First-principles data

compound	system	theory	remark	result
substitutional Nb at a site 4.1 Å below the Cu(111) surface	-	RPBE on rescaled rev-vdW-DF2 geometries	the same calculation in rev-vdW-DF2 missed its lab check on pure metals	substitution energy (Nb taken from solid Nb, Cu returned to solid Cu) 1.17 eV
Mg-substituted TiSi(210) (one Si replaced in the terminating Si/Ti plane)	lattice parameters b < c < a	rev-vdW-DF2	this method missed its lab check on pure metals	substitution energy (Mg taken from solid Mg, Si returned to solid Si) 1.97 eV; segregation energy (from the like site 5.0 Å deep, negative if this site is favored) -0.68 eV
Ir_Si in NbSi2(10-12) (Si-terminated, top-plane site)	off-site relaxation of Ir	BEEF-vdW on rescaled rev-vdW-DF2 geometries	the same calculation in rev-vdW-DF2 missed its lab check on pure metals	substitution energy (Ir taken from solid Ir, Si returned to solid Si) 1.26 eV; segregation energy (from the like site 4.1 Å deep, negative if this site is favored) -0.20 eV
H in place of one Mo atom 4.6 Å below the Mo/Si-terminated tetragonal MoSi2(110) surface	H sits at the side of the vacancy, whose formation is included	RPBE on rescaled rev-vdW-DF2 geometries	the same calculation in rev-vdW-DF2 missed its lab check on pure metals	substitution energy (H taken from gaseous ½ H2, Mo returned to solid Mo) 4.25 eV